DFT results

Q: What does vdW-DF-cx give for Al2Ga4NSb5 (P3m1)?
A: The DOS near EF (about ±0.4 eV) is 0.147 states/eV per atom.

Task: estimate the HLE16 result for ordered Cs2Se0.5Te0.5 (R-3m).
Answer: calculated minimum direct band gap 3.235 eV

Q: What does r2SCAN meta-GGA give for Al2CaGe2 (C2/m)?
A: The DOS near EF (about ±0.4 eV) is 0.080 states/eV per atom.

Q: What does DFT (PBEsol) give for Al2IrPt (P4/mmm) (remark: without LO-TO splitting)?
A: The top zone-centre optical mode is 333 cm^-1.

Q: What does HSE06 hybrid DFT give for PtRh2 (Immm)?
A: The DOS near EF (about ±0.2 eV) is 1.142 states/eV per atom and the average vF is 5.012 10⁵ m/s.

Q: What does vdW-DF-cx give for OP2Zr2 (C2/m) (-1% (100) biaxial strain)?
A: The calculated Eg is 0.00 eV.

Q: What does HSE06 hybrid DFT give for RbVF6 (R-3m) (remark: doubtful)?
A: The average electron effective mass is 7.81 m₀.

Q: What does r2SCAN meta-GGA give for Zr2CrIr (Cmmm)?
A: The calculated Eg is 0.00 eV.

Task: estimate the r2SCAN meta-GGA result for AsCd4Cl2Sb (I-4).
Answer: calculated minimum direct band gap 0.952 eV

Task: estimate the BEEF-vdW result for GeTa3C3Sn (Amm2).
Answer: formation energy per atom 0.37 eV per atom

Task: estimate the r²SCAN+rVV10 result for ordered Cd0.2Mg0.4Zn0.4S0.2Te0.8 (Cm).
Answer: average electron effective mass 0.17 m₀

Q: What does mTASK give for CeO4Sn (P4/mmm) (1/1 SL) (remark: doubtful)?
A: The hole conductivity effective mass (directional harmonic mean) is 1.325 m₀.